{"compound": "solution-phase equilibrium [Cr(C₆H₆O₇)(H₂O)₄]⁺ ⇄ [Cr(C₆H₅O₇)(H₂O)₃] + H⁺ + H₂O (solvent: water)", "system": "ligand, in any protonation state: citrate", "method": "PBE0-D3(BJ)/SMD//B3LYP-D4 with 12 explicit outer waters", "remark": "the same calculation in ωB97M-V/SMD missed its lab check; the method's mean absolute error on like measurements is 2.2 log units", "pKa (25 °C)": -1.9}
{"compound": "dissociation of aqueous [Bi(C₂HO₄)(H₂O)₆]²⁺ into [Bi(C₂O₄)(H₂O)₆]⁺ and H⁺", "system": "ligand, in any protonation state: oxalate", "method": "ωB97M-V/SMD//B3LYP-D4 with 12 explicit outer waters", "remark": "this method missed its lab check; the method's mean absolute error on like measurements is 1.6 log units", "pKa (25 °C)": -3.0, "ΔG°_rxn(25 °C) [kJ/mol]": -17.0}